Computed values

## InGaAl2Se5S (space group Pm)
HSE06 hybrid DFT results
remark: doubtful: it includes the strain energy of another functional's geometry
energy of mixing from InGaAl2Se6 and InGaAl2S6 in the Pm structure: 12.51 meV/atom

## ZrTi₂N₃ (space group Immm), (001) face, 13.9 Å film
DFT (PBE) results
work function: 3.33 eV

## ordered Zr₀.₅Ti₀.₅O₂ (space group I4̄m2), (100) face, 7.8 Å film
DFT (PBE) results
surface energy: 0.57 J/m²

## α-cristobalite SiO2 (space group P41212)
DFT (PBEsol) results
formation energy: -2.88 eV per atom
measured: formation enthalpy = -908.35 kJ/mol (low cristobalite, 298.15 K)

## zirconium silicon selenide (ZrSiSe) (space group P4/nmm), (100) face, 7.2 Å film
DFT (PBE) results
electron affinity: 4.59 eV

## ScTaMo₄ (space group F4̄3m), neutral molybdenum vacancy, 24-atom cell, from the pure elements
PET-MAD-S 1.6 (machine-learned potential) results
formation energy: 3.07 eV

## C54-titanium disilicide
optB86b-vdW results
density of states within about 0.4 eV of the Fermi level: 0.360 states/eV per atom

## PtSe2, sheet
HSE06 hybrid DFT results
calculated widest gap near the Fermi level: 1.960 eV
calculated gap between filled and empty levels: 1.960 eV

## NiCuAl₃ (space group P3̄m1), (112̄0) face, 4.1 Å film
DFT-LDA results
work function: 4.70 eV

## iron tetraboride (FeB₄) (space group Pnnm), (010) face, 5.3 Å film
DFT (PBEsol) results
remark: doubtful
magnetic moment: 0.09 μB per atom

## TiGeSb (space group P4/nmm), (100) surface, 5.5 Å film
SevenNet-0 (machine-learned potential) results
surface energy: 1.01 J/m²

## B2 TiZn (space group Pm-3m), (110) surface, 6.6 Å film
DFT (PBE) results
remark: doubtful: it includes the strain energy of another functional's geometry
surface energy: 2.14 J/m²

## InAl₂P₂As (space group Imm2)
PBE0@PBE results
calculated band gap: 2.54 eV

## NiCu (space group P6̄m2), (112̄0) face, 7.4 Å film
EAM (force field) results
surface energy: 2.75 J/m²

## NbW₂Mo₂ (space group I4mm), neutral niobium vacancy, 25-atom cell
DFT-LDA results
density of states within about 0.4 eV of the Fermi level: 0.625 states/eV per atom

## LiTi₂O₄ (space group I4₁/amd), neutral titanium vacancy, 28-atom cell, from the pure elements
DFT-LDA results
remark: doubtful: it includes the strain energy of another functional's geometry
formation energy: 4.22 eV

## HfZr2TiO8 (space group C222), V substituting for Zr, 16.7% V
DFT (PBE) results
net spin moment of the cell: 1 μB
largest spin moment on one atom: 1.039 μB

## NiAgCu2 (space group P21/m), (010) surface, 5.3 Å film
r²SCAN+rVV10 results
work function: 4.35 eV

## Bi₆TeSe₅ (space group P3m1), neutral selenium vacancy (site 2 of 5), 36-atom cell
PBE0 results
calculated widest gap near the Fermi level: 0.573 eV
calculated gap between filled and empty levels: 0.573 eV

## GeBiSbTe₄ (space group R3m), nanosheet, 1 layer
HSE06@PBE results
remark: doubtful
electron affinity: 4.11 eV

## CsNC (space group Amm2), neutral carbon-on-nitrogen antisite, 36-atom cell, from the pure elements
MACE-MPA-0 (machine-learned potential) results
formation energy: 3.71 eV

## hafnium(IV) selenide (HfSe₂) (space group P2₁/c)
r2SCAN meta-GGA results
calculated band gap: 0.76 eV
measured: HfSe2 (phase not stated): band gap = 1.13 eV (single crystal, 298 K, indirect, E perpendicular to c, optical transmission)

## wurtzite aluminium antimonide (space group P6₃mc), (101̄0) face, 15.0 Å film
DFT (PBEsol) results
ionization energy: 4.84 eV
measured: AlSb (phase not stated): ionisation energy = 5.22 eV (photothreshold)

## trirutile-type lithium hexafluorotitanate, neutral fluorine vacancy (site 2 of 2), 36-atom cell
RPBE results
net spin moment of the cell: 1 μB
largest spin moment on one atom: 0.418 μB

## Pt₃Pd₃GeSi₂ (space group P31m), neutral silicon-on-palladium antisite, 27-atom cell, from the pure elements
DFT (PBE) results
formation energy: 1.55 eV

## HfGeTe₄ (space group Cmc2₁), (110) face, 7.7 Å film
DFT (PBE) results
calculated smallest direct gap: 0.500 eV

## Cd₃F₂Br₄ (space group I4/mmm)
DFT-LDA results
calculated smallest direct gap: 1.819 eV

## B₄SbAs₃ (space group P4̄3m)
DFT (PBEsol) results
transverse speed of sound in a polycrystal: 4.535 km/s
elastic Debye temperature: 606.5 K

## FeSi-type ruthenium monosilicide, (001) face, 4.7 Å film
DFT-LDA results
work function: 4.89 eV

## ordered In₀.₅Ga₀.₂₅Al₀.₂₅N (space group P3m1), substitutional cadmium impurity at the aluminum site, 1 in 4
SevenNet-0 (machine-learned potential) results
substitution energy: 4.02 eV

## InGa₅N₆ (space group P31m), (101̄0) face, 14.6 Å film
PW91 results
electron affinity: 4.49 eV

## Al2AsSb (space group R3m)
DFT (PBE) results
calculated widest gap near the Fermi level: 0.503 eV
calculated gap between filled and empty levels: 0.503 eV